Formula & System & Functional & Remark & Result \\
\hline
amorphous Ga-Zn-O with Ga:Zn = 1:2 & metal with the most spin at an O vacancy (charge +1) & LAK on r2SCAN geometries & not checked against measurements; a learned potential made the glass; the isotropic part lacks core polarization; such forms are almost never the stable ones; some sites may ionize in a larger cell; some sites aren't minima in HSE06 & isotropic ⁶⁷Zn hyperfine coupling (mean over 8 sites where that is Zn) 298 MHz; isotropic ⁶⁷Zn hyperfine coupling (lowest of 8 sites where that is Zn) 183 MHz; isotropic ⁶⁷Zn hyperfine coupling (highest of 8 sites where that is Zn) 546 MHz; scatter (1σ) of the isotropic ⁶⁷Zn hyperfine coupling (over 8 sites where that is Zn) 114 MHz \\
polar Pca2₁ phase of ZrO$_{2}$ with 3.12 cat.% Mg and compensating vacancies on 1.56% of O sites & (111) film with ε$_{xx}$ = ε$_{yy}$ = -1% in the film plane, one quasirandom Zr$_{31}$MgO$_{63}$ supercell, monodomain, index 1 for the long axis, index 3 for the polarization direction relative to fluorite & r2SCAN+rVV10 & not checked against measurements & elastic constant C44 83 GPa; elastic constant C55 85 GPa; elastic constant C66 120 GPa \\